DFT results

## Ga2 W1 in R-3m
r2SCAN meta-GGA results
remark: without LO-TO splitting
highest phonon wavenumber at q = 0 (without LO–TO splitting): 331 cm⁻¹

## C2 La1 in I4/mmm, lattice fixed to that of EuC2
DFT (PBEsol) results
remark: without LO-TO splitting
highest phonon wavenumber at q = 0 (without LO–TO splitting): 1680 cm⁻¹

## NaLuRuH6 in F-43m
DFT (PBEsol) results
VRH shear modulus G: 52.42 GPa
Young's modulus (Voigt–Reuss–Hill average): 127.7 GPa
elastic tensor component C11: 146.3 GPa
elastic tensor component C12: 40.10 GPa
elastic tensor component C44: 51.97 GPa

## Hf2SnS2Se4 in P3m1
MN15 results
calculated E_g: 2.33 eV